Task: estimate the HSE06 on r²SCAN+rVV10 geometries result for an M-phase (P21/c) ZrO2 (111) film with 3 layers of metal ions and vacuum on both sides (with 4 adsorbed H2O per face in a 49 Å² surface unit cell) (remark: not checked against measurements; sensitive to the arrangement of H).
Answer: magnitude of the difference between its faces' vacuum levels 0.00 eV and change in ionisation energy from the bare film (from the bulk band edge, mean of both faces) -0.83 eV

Q: What does PBEsol on r²SCAN+rVV10 geometries give for Ruddlesden-Popper Sr3Ti2O7 ((001) film clamped to the lattice of SrRuO3, space group I4/mmm, the ideal Ruddlesden-Popper cell's axes a ≤ b) (remark: this method missed its lab check)?
A: The optical permittivity along a is 5.53, the optical permittivity along b is 5.53 and the optical permittivity along c is 5.27.

Q: What does detailed balance with unit sticking on optB88-vdW//rev-vdW-DF2 give for the CH2CH2CH2CH2CHCH ring adsorbed on W(110) (remark: the same calculation in rev-vdW-DF2 missed its lab check on binding energies)?
A: The log10 of the desorption rate constant in s⁻¹ (200 °C) is -0.5, the log10 of the desorption rate constant in s⁻¹ (300 °C) is 2.7 and the log10 of the desorption rate constant in s⁻¹ (400 °C) is 4.9.

Task: estimate the HSE06 on r²SCAN geometries result for an O atom (bonded to 1 In and 2 Ga at 1.83 to 2.26 Å) in non-crystalline In–Ga–Zn oxide with [In]:[Ga]:[Zn] = 4:2:3 (defect-free quenched configuration #3) (remark: such values missed their lab check; a learned potential made the glass).
Answer: quadrupole coupling C_Q of ¹⁷O 5.83 MHz

Q: What does RPBE give for N interstitial at the coincidence-site-lattice interface between Al3Sc(111) and O-terminated α-SiO2(0001) (quartz) (1 solute per 0.87 nm², 3:4 surface unit cell match, twist angle 30°, SiO2 strain 1.7% and 1.7%) (remark: not checked against measurements; an idealized interface, with no sites tried inside the SiO2; the partner has distorted; a lower structure may exist)?
A: The segregation energy from an interstitial site in bulk Al3Sc (negative if bound) (most stable site) is -1.70 eV.

Q: What does DD-PBE0 on HSE06 geometries give for Ge on Si's site next to N on Si's site in diamond cubic Si (space group Fd-3m) (charge 0, spin 1/2, about C3v symmetry, nucleus: Ge with 3 Si at 2.37 Å, part of the defect and with the most spin) (remark: sensitive to the k-mesh)?
A: The net spin on the atom (in its Voronoi cell) is 0.452 electrons.

Task: estimate the HSE06 ΔSCF on r²SCAN geometries result for an O atom (neighbours Ga at 1.90 Å (which has 4 O), Ga at 2.06 Å (5 O), In at 2.32 Å (5 O), In at 2.32 Å (5 O); 2.76 Å from the defect) at an O vacancy holding one H (charge +1; as H on metal; the missing O was bonded to 3 In and 1 Zn; nearest metals Zn at 1.8 Å, In at 2.1 Å, In at 2.4 Å, In at 2.5 Å and Ga at 3.6 Å) in amorphous InGaZnO4 (remark: not checked against measurements; a learned potential made the glass; without the cell's charged background, about 0.2 eV higher per unit of positive charge).
Answer: core-level O 1s binding-energy shift (relative to its element's mean in the defect-free film) 0.44 eV

Task: estimate the ωB97M-V//ωB97X-D3(BJ) result for the ZnCl⁻ + Cl dissociation channel of electron attachment to an isolated ZnCl2 molecule (remark: not checked against measurements).
Answer: thermochemical threshold energy at 0 K 2.25 eV